tetragonal Ga2BeGeN4 (space group I-4, tetragonal), temperature: 300; DFT (r2SCAN); lattice thermal conductivity along [001] at 300 K obtained by solving the BTE with r2SCAN force constants: 71.39 W m-1 K-1; r2SCAN isotope effect P = (κ_pure − κ_nat)/κ_nat on the lattice thermal conductivity at 300 K: 14.2 %
tetragonal ordered Hg0.5Cd0.5S (space group I-42d, tetragonal), temperature: 300; r2SCAN+rVV10; lattice thermal conductivity along [001] at 300 K obtained by solving the BTE with r2SCAN force constants: 0.72 W m-1 K-1